According to HSE12, AlYO3 (001) in No. 62 (d_slab = 7.7 Å) has a calculated energy gap of 5.4 eV. At the GGA-PBEsol level, ordered Mg0.5Hg0.5S (100) in No. 33 (d_slab = 7.1 Å) shows a valence band maximum below the vacuum level of 6.1 eV. According to rVV10, a 2D form of PtSnO4 in No. 12 (1-layer) has a valence band maximum below the vacuum level of 7.5 eV. At the HSE level, a neutral Si_i center in SnSi13 in No. 119 (28-atom supercell) shows a calculated E_gap (HOMO-LUMO) of 0.000 eV. According to PBEsol+DMFT, Pt6RhMn in No. 139 has a largest screened d-shell local moment in the paramagnetic phase of 4.155 μB and a largest instantaneous d-shell magnetic moment of 4.239 μB. At the r²SCAN level, a Bi_Te center in ordered InTe0.25S0.75 in No. 6 (1 out of 4) shows a cell length a of 4.915 angstrom, a b of 4.026 angstrom, a length of lattice vector c of 10.97 angstrom, an average distance from the dopant site to its 3 nearest neighbors of 2.938 angstrom and a lattice volume change on a per-atom basis of -0.613 %. According to r²SCAN, the (100) surface of YAu2Al2 in I4/mmm (4.1 Å film) has a DOS within ~0.2 eV of E_F of 1.087 states/eV per atom. According to r²SCAN, Al2Ag3Au3 (10-10) in No. 189 (d_slab = 6.3 Å) has a DOS within ~0.2 eV of E_F of 0.301 states/eV per atom. According to PET-OMat-S (machine-learned potential), a neutral V_Rh center in AgRhMg6 in No. 139 (72-atom host supercell, chemical potentials taken from the elemental phases) has a defect formation energy of 1.5 eV. At the r2SCAN+D3(BJ) level, TaZrHfTiSe8 in No. 10 shows a DOS within ~0.4 eV of E_F of 0.348 states/eV per atom, a G_H of 26.85 GPa, a Hill-averaged Young's modulus of 64.90 GPa, a ΔE_mix vs. P2/m TiHf2TaSe8 and P2/m TiZr2TaSe8 of 0.213 meV/atom and a Hill-averaged Poisson ratio of 0.209. At the GGA-PBEsol level, Al2CuPd6 in No. 69 shows a mean atomic volume of 14 Å³ per atom. According to DFT-LDA, a neutral V_Cd center (site 2 of 5) in ZnCd5STe5 in No. 25 (24-atom supercell) has a calculated widest gap in the density of states around E_F of 0.574 eV and a calculated E_gap (HOMO-LUMO) of 0.000 eV.